Simulation summary

Crystal, Symmetry, Case, Method, Remark, Work function Φ [eV], observed
CuAl, C2/m, "(310) surface, outer planes as cut: Al/Cu/Al/Cu at depths of 0.0/0.3/0.7/0.9 Å, axes: 12.1 × 4.1 × 6.9 Å", optB88-vdW//rev-vdW-DF2, not checked against measurements, 4.68, -
RuAl, Pm-3m, "(2 -1 1) surface, unreconstructed, vicinal to Al-ended (100), second lowest-energy edge termination in PBEsol at midway chemical potentials, whose least coordinated atom is Al with 4 neighbours, with 1 more Al atom per period than the crystal and its terraces would have", RPBE on rescaled PBEsol geometries, not checked against measurements, 4.01, -
Rh2Si, Pnma, "(111) surface, outer planes as cut: Rh/Si/Si/Rh at depths of 0.0/0.1/0.3/0.9 Å, axes: 5.5 × 3.9 × 7.4 Å", RPBE//rev-vdW-DF2, not checked against measurements, 4.73, -
Cu, Fm-3m, "(320) surface, unreconstructed, vicinal to (110)", LDA on rescaled PBEsol geometries, not checked against measurements, 4.70, Cu (Fm-3m): work function 4.7 eV (photoelectric)